formula	space group	system	theory	remark	result
Ge2Pd6Si	P-6, hexagonal	under biaxial strain of +0.5% in the (0001) plane	SCAN	-	density of electronic states g(E) within roughly 0.2 eV on either side of the Fermi level 0.205 states/eV per atom
FeN2RbSc	P-4m2, tetragonal	-	DFT-r2SCAN	not the ground state	density of electronic states g(E) within roughly 0.2 eV on either side of the Fermi level 0.399 states/eV per atom; spin polarisation in the vicinity of the Fermi level -1.65 %; maximum local spin moment 3.268 μ_B
AgNi2Sn	Fm-3m, cubic	-	DFT-PBE	-	density of electronic states g(E) within roughly 0.2 eV on either side of the Fermi level 0.582 states/eV per atom; mean Fermi speed 6.055 10⁵ m/s
C4MoNbTa2	C2/m, monoclinic	under biaxial strain of -1.5% in the (100) plane	TPSS	-	density of electronic states g(E) within roughly 0.2 eV on either side of the Fermi level 0.320 states/eV per atom
Fe5Pd4Pt	P4/mmm, tetragonal	fixed Fe5Co4Pt cell	optB88-vdW	-	density of electronic states g(E) within roughly 0.2 eV on either side of the Fermi level 1.204 states/eV per atom; spin polarisation in the vicinity of the Fermi level -75.78 %; maximum local spin moment 2.733 μ_B
In	I41/amd, tetragonal	-	vdW-DF-cx	-	density of electronic states g(E) within roughly 0.2 eV on either side of the Fermi level 0.546 states/eV per atom; mean Fermi speed 12.87 10⁵ m/s
Au2Cd3Ni3	Pmmm, orthorhombic	under biaxial strain of +1.6% in the (001) plane	DFT-r2SCAN	doubtful	density of electronic states g(E) within roughly 0.2 eV on either side of the Fermi level 0.370 states/eV per atom
AsIn4N3	Pmm2, orthorhombic	-	DFT (LDA)	-	density of electronic states g(E) within roughly 0.2 eV on either side of the Fermi level 0.101 states/eV per atom
AgAl3	Cmmm, orthorhombic	+1.6% axial strain along [010] at fixed cross-section	DFT-PBEsol	-	density of electronic states g(E) within roughly 0.2 eV on either side of the Fermi level 0.354 states/eV per atom
CoNi3Ge2Si2	Pm	+6.75% shear strain between [001] and [010]	r2SCAN+SOC	-	density of electronic states g(E) within roughly 0.2 eV on either side of the Fermi level 0.279 states/eV per atom
N3TaW2	P-6m2, hexagonal	-	DFT-r2SCAN	-	density of electronic states g(E) within roughly 0.2 eV on either side of the Fermi level 0.452 states/eV per atom
C2Ge3Si4Sn	Cm, monoclinic	-	GFN1-xTB (tight binding)	-	density of electronic states g(E) within roughly 0.2 eV on either side of the Fermi level 0.050 states/eV per atom
GePSbZn2	P4mm, tetragonal	-	LAK	-	density of electronic states g(E) within roughly 0.2 eV on either side of the Fermi level 0.312 states/eV per atom
MoSe4Sn	P-6m2, hexagonal	-	DFT (LDA)	-	density of electronic states g(E) within roughly 0.2 eV on either side of the Fermi level 0.323 states/eV per atom
CuNd2S4	I4/mmm, tetragonal	-	DFT-r2SCAN	doubtful	density of electronic states g(E) within roughly 0.2 eV on either side of the Fermi level 0.189 states/eV per atom; spin polarisation in the vicinity of the Fermi level 2.31 %
δ-NV	-	-	DFT-PBEsol	-	density of electronic states g(E) within roughly 0.2 eV on either side of the Fermi level 0.810 states/eV per atom; mean Fermi speed 4.624 10⁵ m/s
VNiP	F-43m	+2.4% shear strain between [001] and [110]	DFT (LDA)	-	density of electronic states g(E) within roughly 0.2 eV on either side of the Fermi level 0.891 states/eV per atom; mean Fermi speed 1.776 10⁵ m/s; spin polarisation in the vicinity of the Fermi level 57.01 %; maximum local spin moment 1.427 μ_B
CoCu3MnPd3	Pmm2, orthorhombic	-	DFT-PBEsol	-	density of electronic states g(E) within roughly 0.2 eV on either side of the Fermi level 1.117 states/eV per atom; spin polarisation in the vicinity of the Fermi level -70.23 %; maximum local spin moment 3.892 μ_B
FeSb2Sc3Y3	Amm2, orthorhombic	+2% axial strain along [010] at fixed cross-section	DFT-PBEsol	-	density of electronic states g(E) within roughly 0.2 eV on either side of the Fermi level 1.058 states/eV per atom; E(ε) − E(0) 2.990 meV/atom; σ (uniaxial, tension positive) 2.057 GPa
NaO	P42/mmc, tetragonal	-	DFT-PBE	doubtful: the k-mesh, or the interpolation on it, may be too coarse	density of electronic states g(E) within roughly 0.2 eV on either side of the Fermi level 0.693 states/eV per atom; mean Fermi speed 2.295 10⁵ m/s
InTiCN	P4/mmm	-	PW91	-	density of electronic states g(E) within roughly 0.2 eV on either side of the Fermi level 0.326 states/eV per atom; mean Fermi speed 5.138 10⁵ m/s
B8CrFe	C2/m, monoclinic	-	DFT-PBE	-	density of electronic states g(E) within roughly 0.2 eV on either side of the Fermi level 0.117 states/eV per atom
N2NbV	P3m1, trigonal	external pressure of 6 GPa	DFT-r2SCAN	-	density of electronic states g(E) within roughly 0.2 eV on either side of the Fermi level 0.461 states/eV per atom; mean Fermi speed 2.854 10⁵ m/s
ordered Nb0.5Ta0.5Si2	F222, orthorhombic	-	PBE+SOC	-	density of electronic states g(E) within roughly 0.2 eV on either side of the Fermi level 0.306 states/eV per atom
TaTi3C4	Pm-3m	-	DFT-PBE	-	density of electronic states g(E) within roughly 0.2 eV on either side of the Fermi level 0.223 states/eV per atom; G_VRH 193.2 GPa; VRH-averaged elastic modulus E 468.5 GPa; second-order elastic constant C11 550.5 GPa; second-order elastic constant C12 131.9 GPa; second-order elastic constant C44 183.2 GPa
fluorite-type CoSi2	Fm-3m	-	MS2	-	density of electronic states g(E) within roughly 0.2 eV on either side of the Fermi level 0.337 states/eV per atom; mean Fermi speed 7.584 10⁵ m/s
Cu3LiNi3Sn	Amm2, orthorhombic	under biaxial strain of -1.6% in the (100) plane	DFT-PBEsol	-	density of electronic states g(E) within roughly 0.2 eV on either side of the Fermi level 0.466 states/eV per atom; E(ε) − E(0) 5.737 meV/atom; average in-plane stress (tensile positive) -4.905 GPa
fluorite-type Al2Pt	Fm-3m, cubic	-	DFT-PBE	-	density of electronic states g(E) within roughly 0.2 eV on either side of the Fermi level 0.398 states/eV per atom; mean Fermi speed 9.858 10⁵ m/s
Ge	-	sheet	PW91	-	density of electronic states g(E) within roughly 0.2 eV on either side of the Fermi level 0.152 states/eV per atom
PbSb2Sn	R3m, rhombohedral	-	DFT (LDA)	-	density of electronic states g(E) within roughly 0.2 eV on either side of the Fermi level 0.525 states/eV per atom; mean Fermi speed 9.342 10⁵ m/s
Al2CuPd	P-3m1, trigonal	-	DFT-PBE	-	density of electronic states g(E) within roughly 0.2 eV on either side of the Fermi level 0.442 states/eV per atom; mean Fermi speed 8.494 10⁵ m/s
C2MoTaV	R3m, rhombohedral	under uniaxial strain of +4.5% in the [1-100] direction	DFT-PBE	-	density of electronic states g(E) within roughly 0.2 eV on either side of the Fermi level 0.661 states/eV per atom; E(ε) − E(0) 23.06 meV/atom; σ (uniaxial, tension positive) 14.13 GPa